Simulation summary

With MACE-MPA-0 (machine-learned potential), we obtain for orthorhombic BiNbO<sub>4</sub> (space group Cmc2<sub>1</sub>, no. 36) (+1.5% biaxial strain in the (001) plane) an energy relative to the unstrained cell of 4.273 meV/atom and a mean in-plane stress, positive in tension of 3.098 GPa.
With PET-MAD-S 1.6 (machine-learned potential), we obtain for NaLaZr2O6 (space group R3) (-2.25% uniaxial strain along [1-100], other dimensions held) an energy relative to the unstrained cell of 5.463 meV/atom and a uniaxial stress, positive in tension of -5.909 GPa.
Calculations on tetragonal Ni<sub>3</sub>Au<sub>4</sub> (space group I4/mmm, no. 139) (-1.2% uniaxial strain along [100]) with PET-OMat-S (machine-learned potential) yield an energy relative to the unstrained cell of 0.220 meV/atom and a uniaxial stress, positive in tension of -0.442 GPa.
With PBEsol, we obtain for RbNa5As2 (space group Immm) (+0.5% biaxial strain in the (010) plane) an energy relative to the unstrained cell of 0.015 meV/atom and a mean in-plane stress, positive in tension of 0.169 GPa.